First-principles data

amorphous SiO2 with 4.1 OH per nm², HfCl4 adsorbed on a full inhibitor layer of pivalic acid (bound by tBuCOOH + OH* → C5H9O2* + H2O; 2.8 per nm²), 1.45 nm² cell, gas at 10 Pa; transition-state theory on r²SCAN+rVV10 (remark: not checked against measurements; one patch of a glass that a learned potential made; the slab has a lower form; with estimated vibrations); log₁₀ of the equilibrium fractional surface coverage of the undissociated molecule at 250 °C, reactions excluded -3.1